At the PBE+D3(BJ) level, an isolated sheet of tetradymite-type Bi2Se2Te (3 layers thick) shows an ionization potential of 5.42 eV.